| crystal | case | theory | remark | result |
|---|---|---|---|---|
| OH-terminated α-cristobalite SiO2(101) with 4.9 OH nm⁻² as single silanols | reaction O-H* + Nb(NtBu)(NEt2)3 → O-Nb(NtBu)(NEt2)2* + HNEt2 (first ligand exchange), slab area 1.63 nm² per cell | RPBE//r2SCAN+rVV10 | r2SCAN+rVV10 missed its lab check on barriers; no saddle was found; the barrier from the intact adsorbed state is unknown | overall barrier (largest rise from any state to a later one, desorption included) 0.56 eV |
| P out-diffusion at the Cu(100) surface | P at 1.7 atoms/nm², initial state the most stable site 2.15–4.3 Å beneath the surface, final state the most stable surface site | r2SCAN+rVV10 on rescaled rev-vdW-DF2 geometries | not checked against measurements; the saddle leads to a state with a displaced host atom | overall barrier (without zero-point energy) 0.24 eV |
| Pt(111), with a quarter layer of O in fcc hollows (2×2) | etch step *Pt + *OH + HBr(g) → *Pt-Br + H2O(g) (HBr turning OH into H2O; once the site has reacted with 1 HBr), 1.07 nm^2 surface supercell | rev-vdW-DF2//r2SCAN+rVV10 | not checked against measurements; a higher saddle may lie on the way; its electronic state is in doubt; no saddle was found; the barrier from the intact adsorbed state is unknown | overall barrier (largest rise from any state to a later one, desorption included) 0.38 eV |
| in-diffusion of N at ferromagnetic Co(0001) | 10.5 N/nm² adlayer (5/cell), weakest-bound atom, subsurface ≤ 2.15 Å deep → 2.15–4.3 Å deep, most stable site of each range, rest on the surface | rev-vdW-DF2 | not checked against measurements; metastable, as a structure with another adatom moved lies lower | overall barrier (without zero-point energy) 1.34 eV; zero-point correction to the barrier -0.01 eV; rate prefactor (300 °C) 6.8e+12 s⁻¹ |